DFT results

monoclinic IrPt₃Ge₄ (space group Pm) | PBEsol | mean distance d_avg of the 8 nearest atoms from the Ge site: 2.672 Å